Crystal & Symmetry & System & Theory & Result \\
\hline
tetragonal Cl$_{2}$La$_{2}$O$_{7}$Ta$_{2}$ & P4$_{2}$/m & - & r2SCAN & surface energy weighted by Wulff facet area fractions 0.40 J m-2; area fraction of the dominant facet family in the Wulff shape 80 %; Wulff shape flatness 1; elongation of the crystal's equilibrium form 2.37; particle sphericity from the Wulff construction 0.78; nanoparticle formation energy (size 5 nm) -3.185 eV per atom \\
monoclinic Hf$_{5}$O$_{9}$S & P2$_{1}$/c & - & r2SCAN & surface energy weighted by Wulff facet area fractions 0.92 J m-2; area fraction of the dominant facet family in the Wulff shape 52 %; Wulff shape flatness 2.42; elongation of the crystal's equilibrium form 1.13; particle sphericity from the Wulff construction 0.76; nanoparticle formation energy (size 5 nm) -3.462 eV per atom \\
Sc3Ni7B2 & P63/mmc & face: (0 0 1) & r2SCAN & surface energy weighted by Wulff facet area fractions 2.21 J m-2; area fraction of the dominant facet family in the Wulff shape 28 %; Wulff shape flatness 1; elongation of the crystal's equilibrium form 1; particle sphericity from the Wulff construction 0.97; nanoparticle formation energy (size 5 nm) -0.348 eV per atom \\
orthorhombic Al$_{3}$LaO$_{9}$Y$_{2}$ & Pnma & - & r2SCAN & surface energy weighted by Wulff facet area fractions 1.57 J m-2; area fraction of the dominant facet family in the Wulff shape 54 %; Wulff shape flatness 1; elongation of the crystal's equilibrium form 1.03; particle sphericity from the Wulff construction 0.94; nanoparticle formation energy (size 5 nm) -3.475 eV per atom \\
monoclinic CuCo$_2$O$_3$(OH) & P2$_1$/m & - & r2SCAN+U & surface energy weighted by Wulff facet area fractions 1.05 J m-2; area fraction of the dominant facet family in the Wulff shape 47 %; Wulff shape flatness 1.86; elongation of the crystal's equilibrium form 1.01; particle sphericity from the Wulff construction 0.80; nanoparticle formation energy (size 5 nm) -1.039 eV per atom \\
NaMgHf3Zr & P-3m1 & - & r2SCAN & surface energy weighted by Wulff facet area fractions 0.75 J m-2; area fraction of the dominant facet family in the Wulff shape 61 %; Wulff shape flatness 2.99; elongation of the crystal's equilibrium form 1; particle sphericity from the Wulff construction 0.74; nanoparticle formation energy (size 5 nm) 0.233 eV per atom \\
orthorhombic Ba$_{3}$NiP$_{2}$ & Pnma & - & r2SCAN+rVV10 & surface energy weighted by Wulff facet area fractions 0.57 J m-2; area fraction of the dominant facet family in the Wulff shape 57 %; Wulff shape flatness 1.08; elongation of the crystal's equilibrium form 1.34; particle sphericity from the Wulff construction 0.89; nanoparticle formation energy (size 5 nm) -0.815 eV per atom \\
cubic BaO$_{4}$Pt$_{3}$ & Pm$\bar{3}$n & - & r2SCAN & surface energy weighted by Wulff facet area fractions 0.79 J m-2; Wulff shape flatness 1; elongation of the crystal's equilibrium form 1; particle sphericity from the Wulff construction 0.96; nanoparticle formation energy (size 5 nm) -0.988 eV per atom \\